Simulation summary

Ca2HgI4 in R-3m by r2SCAN+rVV10 -> energy of formation -1.76 eV/atom
RuCu2Al2 in No. 156 by AM05 -> energy of formation -0.12 eV/atom
ZnP2Te in No. 160 by r2SCAN+rVV10 (remark: doubtful: it includes the strain energy of another functional's geometry) -> energy of formation 0.05 eV/atom
GaBr2I in C2/m by rVV10 -> energy of formation -0.65 eV/atom
MgZn2Te3 in No. 44 by r2SCAN -> energy of formation -0.72 eV/atom
RuSi4P4 in No. 1 by r2SCAN -> energy of formation -0.41 eV/atom
Sc2TaZn6 in No. 191 by MS-PBEl (remark: doubtful: it includes the strain energy of another functional's geometry) -> energy of formation -0.24 eV/atom
ScAgSe2 in R3m by PBEsol -> energy of formation -1.08 eV/atom
NbNiCu2 in No. 59 by SevenNet-0 (machine-learned potential) (remark: doubtful: it relaxed to a cell whose proportions differ from the given one's by over 8%) -> energy of formation -0.06 eV/atom
Au2CdSiSeS2Te in No. 8 by TPSS (remark: doubtful: it includes the strain energy of another functional's geometry) -> energy of formation -0.17 eV/atom
AgAlSe2O8 in No. 12 by LAK (remark: doubtful: it includes the strain energy of another functional's geometry) -> energy of formation -1.27 eV/atom
ScGeS in No. 129 by PBEsol -> energy of formation -1.28 eV/atom
Bi4SeTe5 in C2/m by PBEsol -> energy of formation -0.15 eV/atom
Hf2MoAu in No. 225 by r2SCAN-L -> energy of formation -0.25 eV/atom
MgGa2SiO6 in No. 87 by r2SCAN+D3(BJ)-ATM (remark: doubtful: it includes the strain energy of another functional's geometry) -> energy of formation -2.05 eV/atom
PtSi3C3Sn in No. 6 by LDA (remark: doubtful: it includes the strain energy of another functional's geometry) -> energy of formation 0.19 eV/atom